When the reaction Mo(CO)6 → Mo(CO)5* + CO at a full inhibitor layer of 1,3-dimethylimidazol-2-ylidene (bound by IMe + H* → C5H9N2*; 0.7 per nm²) on amorphous SiO2 with 4.1 OH per nm² (1.45 nm² cell, gas at 10 Pa) is calculated with transition-state theory on r²SCAN+rVV10 (remark: not checked against measurements; one patch of a glass that a learned potential made; the slab has a lower form; with estimated vibrations), the Arrhenius activation energy of desorption of the gaseous product (250 °C) is 0.11 eV, the log10 of the prefactor of desorption of the gaseous product in s⁻¹ (250 °C) is 13.5 and the log10 of the rate constant of desorption of the gaseous product in s⁻¹ (250 °C) is 12.4. When the reaction Ru(tmm)(CO)3 → Ru(tmm)(CO)2* + CO (Ru(tmm)(CO)3 = tricarbonyl(trimethylenemethane)ruthenium) on amorphous Al2O3 with 7.2 OH/nm² (A = 1.11 nm², P = 10 Pa) is calculated with transition-state theory on HSE06-D3(BJ)//r²SCAN+rVV10 (remark: not checked against measurements; one patch of a glass that a learned potential made; the slab has a lower form), the Arrhenius activation energy of desorption of the gaseous product (250 °C) is 0.25 eV and the log10 of the rate constant of desorption of the gaseous product in s⁻¹ (250 °C) is 12.1. We ran transition-state theory on rev-vdW-DF2//r²SCAN+rVV10 on the reaction [CHO2]* + HfCl4 → Cl* + [CHO2]HfCl3 at a full inhibitor layer of HCOOH (bound by HCOOH + NH2* → CHO2* + NH3; 4.3 per nm²), less one molecule per cell, on amorphous Si3N4 surface with 4.3 NH2 nm⁻² and 4.3 NH nm⁻² (A = 1.16 nm², P = 10 Pa) (remark: not checked against measurements; its edge-sharing tetrahedra may be unusually reactive; one patch of a glass that a learned potential made; the slab has a lower form; with estimated vibrations) and found that its Arrhenius activation energy of desorption of the gaseous product (250 °C) is 0.95 eV and its log10 of the rate constant of desorption of the gaseous product in s⁻¹ (250 °C) is 9.7. When the reaction O-H* + InMe3 → O-InMe2* + CH4 (InMe3 = trimethylindium) on amorphous HfO2 with 6.7 OH/nm² (A = 1.19 nm², P = 10 Pa) is calculated with transition-state theory on r²SCAN+rVV10 (remark: not checked against measurements; one patch of a glass that a learned potential made), the Arrhenius activation energy of desorption of the gaseous product (250 °C) is 0.01 eV, the log10 of the prefactor of desorption of the gaseous product in s⁻¹ (250 °C) is 12.9 and the log10 of the rate constant of desorption of the gaseous product in s⁻¹ (250 °C) is 12.8. When the reaction [C4H11O3P]* + Ru(tmm)(CO)3 → [C4H11O3P]Ru(tmm)(CO)2* + CO (Ru(tmm)(CO)3 = tricarbonyl(trimethylenemethane)ruthenium) at a full inhibitor layer of butylphosphonic acid (bound by BuPO3H2 + OH* → PC4H10O3* + H2O; 4.5 per nm²), less one molecule per cell, on hydroxylated monoclinic ZrO2(-111), with 4.5 bridging OH per nm² (1.33 nm² cell, gas at 10 Pa) is calculated with transition-state theory on rev-vdW-DF2//r²SCAN+rVV10 (remark: not checked against measurements; the reference layer relaxed to a lower form; with estimated vibrations), the Arrhenius activation energy of desorption of the gaseous product (250 °C) is 0.20 eV and the log10 of the rate constant of desorption of the gaseous product in s⁻¹ (250 °C) is 10.1.